Calculated properties

Formula	System	Theory	Remark	Result
HCOOH adsorbed on Mo(321) precovered with 5.4 I per nm²	1.11 nm² cell	optB88-vdW//rev-vdW-DF2	the same calculation in rev-vdW-DF2 missed its lab check on clean surfaces; the layer rearranges into a higher form than its reference, and a lower one may exist	adsorption energy (negative if bound) -0.50 eV; change in adsorption energy from the clean surface (positive if weaker) 1.26 eV
MeCp-precovered Ru(0001) (1.9 ligands/nm²) with adsorbed CH3CH(CH3)OH	supercell area of 1.59 nm²	rev-vdW-DF2	this method missed its lab check on clean surfaces	adsorption energy (negative if bound) -0.80 eV
NF3 adsorbate on a bare m-HfO2(001) slab	molecular adsorption, coverage 0.95 nm⁻²	rev-vdW-DF2//r²SCAN+rVV10	not checked against measurements; the surface is metastable, as it has a lower form; at best metastable, as a reacted form is lower in r2SCAN+rVV10	adsorption energy (negative if bound) -0.33 eV
AlH3(N(CH3)3) adsorbed on Al-terminated RuAl(100) precovered with 5.6 Cl per nm²	supercell area of 1.07 nm²	rev-vdW-DF2	this method missed its lab check on clean surfaces; the search may have missed a lower arrangement of the layer	adsorption energy (negative if bound) -3.17 eV; change in adsorption energy from the clean surface (positive if weaker) -1.06 eV
aniline adsorbed on fluorinated bixbyite In2O3(111), with 10.1 F per nm²	molecular adsorption, coverage 0.56 nm⁻²	rev-vdW-DF2//r²SCAN+rVV10	not checked against measurements; one of several forms of this termination; a bond of the surface opens	adsorption energy (negative if bound) -1.54 eV
HCHO coadsorbed with EtCp on Rh(111) (EtCp preadsorbed at 1.9 nm⁻²)	supercell area of 1.57 nm²	rev-vdW-DF2	this method missed its lab check on clean surfaces	adsorption energy (negative if bound) -1.03 eV
Si2Cl6 adsorbed on Si-terminated TaSi2(10-12) precovered with 5.2 I per nm²	1.53 nm² cell	RPBE//rev-vdW-DF2	the same calculation in rev-vdW-DF2 missed its lab check on clean surfaces	adsorption energy (negative if bound) 0.35 eV; change in adsorption energy from the clean surface (positive if weaker) -0.07 eV
SiF4 on hydroxylated β-Ga2O3(010) (5.8 terminal and 5.8 bridging OH per nm²)	molecular adsorption, coverage 0.73 nm⁻²	rev-vdW-DF2//r²SCAN+rVV10	not checked against measurements; a bond of the surface opens	adsorption energy (negative if bound) -1.68 eV
CH3CH2OH adsorbed on a (111) iridium surface already carrying 3.1 acetylacetonate groups per square nanometer	1.61 nm² cell, acac: acetylacetonate	RPBE//rev-vdW-DF2	the same calculation in rev-vdW-DF2 missed its lab check on clean surfaces; the layer has a lower arrangement that the search missed; the search may have missed a lower arrangement of the layer	adsorption energy (negative if bound) 1.14 eV
hexafluorobutadiene adsorbed on Si(100)-(2×1), with one F on each dimer atom	molecular adsorption, coverage 0.85 nm⁻²	rev-vdW-DF2//r²SCAN+rVV10	not checked against measurements; at best metastable, as a reacted form is lower in r2SCAN+rVV10	adsorption energy (negative if bound) -0.27 eV
SiH3(NMe2) adsorbed on hydroxylated monoclinic ZrO2(001), with 7.5 bridging OH per nm²	molecular adsorption, coverage 0.93 nm⁻²	RPBE-D3//r²SCAN+rVV10	not checked against measurements; at best metastable, as a reacted form is lower in r2SCAN+rVV10	adsorption energy (negative if bound) -0.55 eV
CoCp(CO)2 adsorbed on a free monolayer of WSe2	coverage 0.66 per nm², intact	ωB97M-V//r²SCAN+rVV10	not checked against measurements	adsorption energy (negative if bound) -0.60 eV
O3 on α-cristobalite SiO2 (101) with 4.9 NH2 per square nanometre	molecular adsorption, coverage 0.61 nm⁻²	r²SCAN+rVV10	not checked against measurements; the surface is metastable, as it has a lower form; at best metastable, as a reacted form is lower in r2SCAN+rVV10	adsorption energy (negative if bound) -0.38 eV
H2 adsorbed on bare Al(111)	coverage 0.91 per nm², intact	vdW-DF2	the same calculation in r2SCAN+rVV10 missed its lab check	adsorption energy (negative if bound) -0.05 eV
AlI3 on Al/Ni-terminated NiAl(110) with 3.0 Me-amd nm⁻² preadsorbed	1.64 nm² cell, Me-amd: N,N'-dimethylacetamidinate	optB88-vdW//rev-vdW-DF2	the same calculation in rev-vdW-DF2 missed its lab check on clean surfaces; a pose with a barely broken bond is lower; an adsorbed state may be short-lived; it may split as it lands	adsorption energy (negative if bound) -0.74 eV
PH3 adsorbed on hydroxylated α-Al2O3(1-102), with 4.1 terminal OH and 4.1 bridging OH per nm²	coverage 0.82 per nm², intact	rev-vdW-DF2//r²SCAN+rVV10	not checked against measurements	adsorption energy (negative if bound) -0.81 eV
atomic I on the (100) facet of CoSi terminated by both Co and Si, precovered with 4.3 PF3 per square nanometre	supercell area of 1.17 nm²	r²SCAN+rVV10//rev-vdW-DF2	the same calculation in rev-vdW-DF2 missed its lab check on clean surfaces; the slab's lower magnetic state isn't used	adsorption energy (negative if bound) -2.67 eV; change in adsorption energy from the clean surface (positive if weaker) 0.12 eV
SiH4 adsorbed on Si-terminated Mo3Si(110) precovered with 8.9 Cl per nm²	1.35 nm² cell	RPBE//rev-vdW-DF2	the same calculation in rev-vdW-DF2 missed its lab check on clean surfaces	adsorption energy (negative if bound) 0.04 eV
SiH4 adsorbed on Ni/Si-terminated NiSi(111) precovered with 1.9 Me-amd per nm²	1.54 nm² cell, Me-amd: N,N'-dimethylacetamidinate	RPBE//rev-vdW-DF2	the same calculation in rev-vdW-DF2 missed its lab check on clean surfaces; an adsorbed state may be short-lived; the search may have missed a lower arrangement of the layer	adsorption energy (negative if bound) 0.00 eV
MoBr3/Mo5Si3(110) (Si-terminated)	-	rev-vdW-DF2	this method missed its lab check	adsorption energy (negative if bound) -5.29 eV; formation energy (against Mo(s), HBr(g) and H2(g)) -4.41 eV